Simulation summary

K4BaF6 in C2/m | HSE06 | calculated band gap: 7.8 eV
Ag₂VO₄ in #12 | HSE06 | calculated band gap: 1.0 eV
RbBaF₃ in #161 | HSE06 | calculated band gap: 7.6 eV
Li₂SiF₆ in #149 | PBE0 | calculated band gap: 11.6 eV
K₂HgO₂ in #139 | HSE06 | calculated band gap: 3.4 eV
double perovskite Ca₂InTaO₆ | r²SCAN | calculated band gap: 4.6 eV
Bi2CdTiO6 in R3 | an optimally tuned hybrid with spin-orbit coupling | calculated band gap: 3.6 eV
Li₂Sc₅Ag in #187 | PBE | calculated band gap: 0.0 eV
K3Li2Be6F17 in R3 | HSE06 | calculated band gap: 8.2 eV
Ba2NiGe3 in P-62m | r²SCAN | calculated band gap: 0.0 eV
SrHgO₂ in #15 | r²SCAN | calculated band gap: 2.9 eV
BiRhSe in #198 | HSE06 | calculated band gap: 0.7 eV
CsRbZrF₆ in #216 | DD-r2SCANH with spin-orbit coupling | calculated band gap: 13.1 eV
Ra₃Sr₂Fe₃O₁₂ in #146 | r2SCAN+U | calculated band gap: 1.2 eV
GdMg₇ in #63 | PBE | calculated band gap: 0.0 eV
IrPS in #29 | HSE06 | calculated band gap: 2.5 eV